| Formula | Symmetry | System | Method | Remark | Result |
|---|---|---|---|---|---|
| CH$_{3}$C(CH$_{2}$)N* on Al-terminated NiAl(100) | - | - | optB88-vdW//rev-vdW-DF2 | the same calculation in rev-vdW-DF2 missed its lab check | reaction energy to form it from the gases CH$_{4}$, NH$_{3}$ and H$_{2}$ 0.94 eV |
| ScH$_{2}$Cl + AlH$_{3}$ → ScH$_{3}$ + AlH$_{2}$Cl (gas-phase ligand exchange) | - | - | ωB97X-D3(BJ) | - | entropy of reaction at 298 K and 1 bar -1.2 J/(mol K); ΔZPE_rxn -2.1 kJ/mol |
| isolated slab of 4 cation layers cleaved from bulk rutile GeO$_{2}$ (P42/mnm) along the (110) plane | - | 2×1 surface cell of 36 Å², each face with 1 units of 3 O exchanged for 2 N | r²SCAN+rVV10 | not checked against measurements | avg. cation Bader charge, cation layer no. 1 from surface, avg. of both faces 2.34 e; avg. cation Bader charge, cation layer no. 2 from surface, avg. of both faces 2.59 e |
| SiH2(NEt2)2 adsorbed on bare hexagonal La2O3(0001) | - | coverage 0.62 per nm², intact | r²SCAN+rVV10 | - | adsorbate charge state from Bader charge analysis (net charge, electron gain negative) 0.06 e; adsorption-induced change in vacuum level, ΔE$_{vac}$ -0.14 eV |
| atomic I adsorbed on Ni/Si-terminated NiSi(111) precovered with 1.7 CH2CHCH2 per nm² | - | 1.16 nm² cell | optB88-vdW//rev-vdW-DF2 | the same calculation in rev-vdW-DF2 missed its lab check on clean surfaces | adsorbate binding energy (negative = attractive) -2.90 eV; E$_{ads}$ − E$_{ads}$(clean surface), positive if weaker -0.10 eV |
| amorphous In-Ga-Zn oxide (In:Ga:Zn = 4:1:1) | - | O atom (bonded to 2 In and 1 Ga; 2.71 Å from the defect) at an O vacancy holding two H (charge +2; as one H on metal and a hydroxyl; the missing O was bonded to 4 In; nearest metals In at 2.1 Å, In at 2.3 Å, In at 2.5 Å, In at 2.6 Å and Ga at 3.3 Å) | LAK on r²SCAN geometries | such values missed their lab check; a learned potential made the glass | C_Q (e²qQ/h) of ¹⁷O 4.47 MHz |
| hydroxylated (-111) surface of monoclinic ZrO$_{2}$ with 4.5 bridging OH groups per nm² | - | N atom (in C11H24HfN3; bonded to 2 C and Hf; N-C 1.44 to 1.45 Å, N-Hf 2.04 Å) of reacted HfCp(NMe2)3 (turned into C11H24HfN3 (with H from the slab, on O)), 0.75 nm⁻² coverage | r²SCAN ΔSCF on r²SCAN+rVV10 geometries | not checked against measurements; other products may be lower | N 1s core-level shift (CLS) vs. N bonded to 2 C and Hf in gas-phase CpHf(NMe2)3, averaged over 3 such atoms -0.44 eV; initial state contribution to the N 1s XPS shift relative to N bonded to 2 C and Hf in HfCp(NMe2)3 vapour, mean of 3 such atoms 0.46 eV; screening part of the nitrogen 1s chemical shift, ref. N bound to 2 C and Hf in gaseous (C5H5)Hf(NMe2)3, averaged over 3 such atoms -0.90 eV |
| HfZrO$_{4}$ | Pc | defect pair of W replacing Hf and Si replacing Hf (W$_{Hf}$–Si$_{Hf}$), polar orthorhombic phase, Hf and Zr in alternate (001) planes, charge +1, spin 1/2, about C1 symmetry, nucleus: Hf with 7 O at 2.02 to 2.29 Å, 3.75 Å from the atom with the most spin | HSE06 | hardly checked against measurements for such a metal; the isotropic part lacks core polarization | ¹⁷⁷Hf principal hyperfine coupling constant (smallest in magnitude) 3.90 MHz; intermediate-magnitude principal value of the ¹⁷⁷Hf hyperfine tensor 4.06 MHz; ¹⁷⁷Hf HFC principal value A$_{ii}$ (greatest in magnitude) 5.27 MHz |
| a single Hf adatom on Zn(0001) | - | - | r²SCAN+rVV10 | this method missed its lab check on metal adatoms | ΔE$_{ads}$ from the free atom (negative = exothermic) -3.700 eV |
| the reactant complex of the gas-phase abstraction Cu(hfac)(vtms) + CH3 → Cu(Si(CH2)(CH3)2(CHCH2))(hfac) + CH4 | - | doublet; hfac: hexafluoroacetylacetonate, vtms: vinyltrimethylsilane, SiC5H12 | PW6B95-D3(BJ)//ωB97X-D3(BJ) | not checked against measurements | enthalpy relative to the separated reactants at 298 K -29.4 kJ/mol |
| bare θ-TaN(0001), ending in Ta | - | ordered monolayer of the thiol C18H38S (R-SH → RS* + ½ H2, R = octadecyl), 3.84 molecules per nm², 2 per cell | rev-vdW-DF2 | this kind of calculation missed its lab check | monolayer thickness (top atom of the uncoated surface to top atom of the molecules, excluding H) 17.3 Å |
| γ-InSe | - | Fe interstitial defect (Fe$_{i}$), under the most favourable growth conditions for the dopant, Δμ_Fe = 0 eV relative to the elemental phase | r²SCAN+rVV10 with HSE06 band edges | a lower state may be missing; not checked against measurements | formation energy E$_{f}$ of the defect with charge +2 for a Fermi level at the top of the valence band 0.88 eV; formation energy E$_{f}$ of the defect with charge +1 for a Fermi level at the top of the valence band 1.28 eV; formation energy E$_{f}$ of the defect with charge 0 for a Fermi level at the top of the valence band 2.24 eV; formation energy E$_{f}$ of the defect with charge -1 for a Fermi level at the top of the valence band 3.69 eV; energy of defect formation with the Fermi level at the gap centre 1.85 eV |
| breakdown of Rh(CH$_{2}$CHCH$_{2}$)(CO)$_{2}$* into Rh(CO)$_{2}$* and CH$_{2}$CHCH$_{2}$* on an Rh(211) surface carrying a preadsorbed O layer of 7.5 atoms per nm² | - | supercell area of 1.07 nm² | rev-vdW-DF2 | this method missed its lab check on clean surfaces' barriers; the layer rearranges into a higher form than its reference, and a lower one may exist; it binds differently on the clean surface; the clean surface's value is doubtful | transition-state energy relative to that on the clean surface, both referenced to the gas phase 2.10 eV |
| amorphous Ga$_{2}$O$_{3}$ (a-Ga$_{2}$O$_{3}$) | - | Ga atom (bonded to 4 O at 1.82 to 1.85 Å), quenched sample no. 8, free of defects | HSE06 on r²SCAN geometries | such values missed their lab check; a learned potential made the glass | ⁷¹Ga quadrupole coupling constant (C_Q) -12.6 MHz |
| wurtzite GaN | P63mc | S on N's site next to a vacancy of Ga, charge 0, spin 1, about C1 symmetry, nucleus: Ga with 4 N at 1.93 to 1.96 Å, 1.93 Å from the atom with the most spin, the higher in isotropic coupling's size of 2 such | PBEsol on HSE06 geometries | the isotropic part lacks core polarization | isotropic hf interaction constant a of ⁶⁹Ga -41.5 MHz; ⁶⁹Ga anisotropic hyperfine parameter b (A∥ = a + 2b) 0.57 MHz |
| α-cristobalite SiO$_{2}$(101) at a hydroxyl coverage of 4.9 nm⁻² (one OH per silanol Si) | - | reaction O-SiH2(NEt2)* + NH3 → O-SiH(NH2)(NEt2)* + H2 (co-reactant's ligand exchange; following O-H* + SiH2(NEt2)2 → O-SiH2(NEt2)* + HNEt2; the grafted Si is bonded to one O of the surface), cell area 1.63 nm² | transition-state theory on HSE06-D3(BJ)//r²SCAN+rVV10 | r2SCAN+rVV10 missed its lab check on barriers; a higher saddle may lie on the way | log10 k for the surface reaction of the adsorbed reactant (k in s⁻¹, 300 °C) 0.1; log10 k for the surface reaction of the adsorbed reactant (k in s⁻¹, 400 °C) 1.8 |